Computed values

BeSnAsP (Cc) by harmonic phonons in HSE06 (as a correction to r²SCAN's) => one-dimensional root-mean-square displacement of tin at 298 K (HSE06) 0.083 Å, HSE06 Sn-projected mean phonon frequency 144 cm⁻¹